{"compound": "Y4Ga5Ge", "space_group": "C2/m", "method": "r2SCAN meta-GGA", "mean distance from the Ga site to its first shell of neighbours [Å]": 2.900}
{"compound": "Ag3CoSc4", "space_group": "P4/mmm", "system": "+3.6% uniaxial deformation along [001]", "method": "r2SCAN meta-GGA", "density of states within about 0.2 eV of the Fermi level [states/eV per atom]": 0.694, "spin polarisation near the Fermi level [%]": 5.56, "largest spin moment on one atom [μB]": 1.388}
{"compound": "In7P2As2Sb3", "space_group": "R3m", "method": "DFT (PBEsol)", "formation energy [eV per atom]": -0.1}
{"compound": "andalusite (Al2SiO5)", "method": "SCAN", "calculated band gap [eV]": 5.6, "expt.": "band gap 9.2 eV (andalusite, 300 K, normal-incidence specular reflectance)"}
{"compound": "VMoW2Te8", "space_group": "P3m1", "method": "MS0", "largest spin moment on one atom [μB]": 1.150}
{"compound": "PtSnZrSe3Te3", "space_group": "Cm", "system": "+0.8% biaxial strain parallel to (100)", "method": "r2SCAN+D3(BJ)", "lattice constant a [Å]": 37.25, "lattice constant b [Å]": 3.917, "lattice constant c [Å]": 6.769, "density [g/cm³]": 7.007, "mean distance to the nearest neighbour [Å]": 2.696, "shortest distance from Pt to its first shell of neighbours [Å]": 2.527}
{"compound": "WHf2S5Te", "space_group": "P3m1", "method": "rVV10", "bulk modulus [GPa]": 40}
{"compound": "Cu2LuO4", "space_group": "I41/a", "system": "-1% uniaxial deformation along [001]", "method": "DFT (PBEsol)", "volume [Å³ per atom]": 10}
{"compound": "RuBi4I2", "space_group": "I4/m", "method": "rev-vdW-DF2", "volume [Å³ per atom]": 34}
{"compound": "HfBaP2O8", "space_group": "P-3m1", "method": "r2SCAN meta-GGA", "median energy of the optical transitions [eV]": 11.97}
{"compound": "Mn2CoPb3", "space_group": "Cmmm", "method": "PET-OMat-S (machine-learned potential)", "shear modulus (Hill average) [GPa]": 20.80, "Young's modulus (Hill average) [GPa]": 8.29, "Poisson's ratio (Hill average)": -0.801, "longitudinal speed of sound in a polycrystal [km/s]": 1.641, "transverse speed of sound in a polycrystal [km/s]": 1.395, "elastic Debye temperature [K]": 158.9}
{"compound": "VLiSe2", "space_group": "R3m", "system": "-0.75% biaxial strain parallel to (0001)", "method": "M11-L", "hole mass (harmonic mean over directions) [m_e]": 1.725}
{"compound": "Cd2Zn2HgSTe4", "space_group": "P1", "system": "ordered P1 structure with 56% unlike-atom pairs", "method": "WC", "remark": "doubtful: it includes the strain energy of another functional's geometry", "formation energy [eV per atom]": -0.3}
{"compound": "SnGe5", "space_group": "P21/m", "method": "TM", "remark": "doubtful: it includes the strain energy of another functional's geometry", "formation energy [eV per atom]": 0.0}
{"compound": "InNb2", "space_group": "Cmcm", "method": "MACE-MPA-0 (machine-learned potential)", "formation energy [eV per atom]": 0.0}
{"compound": "Cu4AgCo3", "space_group": "Pmm2", "method": "PBEsol+DMFT", "largest lasting moment of a d shell in the paramagnet [μB]": 1.050, "largest instantaneous moment of a d shell [μB]": 1.648, "mass enhancement of the quasiparticles": 2.752}